Computed values

Q: What does PBE with spin-orbit coupling, by independent particles and with the shift to HSE06's gap, at long wavelengths give for LiCu2I3 (Imm2, no. 44) (gap: HSE06, wavelength: 589, thickness: 500)?
A: The long-wave refractive index by independent particles with spin-orbit coupling is 2.15 and the long-wave birefringence by independent particles with spin-orbit coupling is 0.023.